First-principles data

Formula & Space group & Case & Functional & Remark & Result \\
\hline
InSbTe₃ & R3m & atomically thin sheet, 1 layer thick & PBE+D3(BJ) & doubtful & ionisation energy 4.8 eV \\
ThCr2B6 & Immm & - & rVV10 & doubtful: it includes the strain energy of another functional's geometry & formation energy per atom -0.5 eV atom⁻¹ \\
C₄Mg₃Ni(010) slab & Immm & 8.6 Å thick film & DFT (PBE) & - & electron affinity χ 3.7 eV \\
aluminium thiophosphate & I222 & I on the S site (IS), doped with 6.25% iodine & optB88-vdW & doubtful & total spin moment m_s of the cell 0.333 μ_B; largest single-site spin moment (m_max) 0.107 μ_B \\